Calculated properties

When Rb3Na(CO3)2 (P-3m1) is calculated with r2SCAN shifted to the HSE06 gap, the long-wavelength limit of the optical refractive index n∞ is 1.54, the ε∞ is 2.37, the refractive index at 589 nm is 1.55, the optical birefringence (λ → ∞) is 0.102, the optical birefringence at 589 nm is 0.108 and the Vd is 66.